Simulation summary

WTiO4 [I-4m2], (100) surface, 5.9 Å film by PBEsol+U → work function Φ 4.34 eV
As1 Fe1 Sb1 [Pmn21], (1 0 0)-oriented surface, 6.1 Å film by DFT (PBE) (remark: doubtful) → work function Φ 4.36 eV
C1 Ga2 O1 [P3m1], (11-20)-oriented surface, 9.9 Å film by WC (remark: doubtful) → work function Φ 4.99 eV
Mo1 N1 [P63/mmc], (10-10)-oriented surface, 12.4 Å film by DFT (r2SCAN) → work function Φ 4.82 eV [measured: Mo1 N1 (phase not stated): work function = 5.33 eV (capacitor top electrode material)]
W2MoGe3Si3 [Cm], (010) surface, 4.6 Å film by DFT (PBEsol) → work function Φ 4.52 eV
C1 Mo1 W1 [P21/c], (0 0 1)-oriented surface, 6.0 Å film by DFT (PBEsol) → work function Φ 4.35 eV
Ni1 Pt1 Si2 [P4mm], (1 1 0)-oriented surface, 9.2 Å film by DFT (PBE) → work function Φ 4.80 eV
AgAl [I41/amd], (001) surface, 12.5 Å film by DFT (PBE) → work function Φ 4.50 eV
Al3 Lu1 [P63/mmc], (0001)-oriented surface, 4.6 Å film by DFT (PBEsol) → work function Φ 3.61 eV
D022 TaAl3, (1 0 0)-oriented surface, 11.5 Å film by RPBE → work function Φ 4.01 eV [measured: TaAl3 (phase not stated): work function = 3 eV (1500 K, approximate)]
Mo1 Si6 W2 [C222], (0 0 1)-oriented surface, 19.8 Å film by DFT (r2SCAN) → work function Φ 4.16 eV
V2RhCoGe2 [Pmn21], (100) surface, 7.4 Å film by DFT (r2SCAN) → work function Φ 4.68 eV
rock-salt ZrC, (1 1 0)-oriented surface, 8.3 Å film by DFT-LDA → work function Φ 3.83 eV [measured: ZrC (Fm-3m): work function = 3.8 eV]
C49 TiSi2 [Cmcm], (100) surface, 7.0 Å film by DFT (r2SCAN) → work function Φ 4.35 eV [measured: TiSi2 (Fddd): work function = 3.95 eV]
Ag1 Al2 Co1, thin (110)-oriented layer, about 8 Å thick (on the ordered crystal's own axes), with Sn for the outermost Al by DFT (PBEsol) → work function Φ 4.24 eV
rock-salt InN [Fm-3m], (0 0 1)-oriented surface, 7.0 Å film by DFT (PBE) (remark: doubtful) → work function Φ 4.20 eV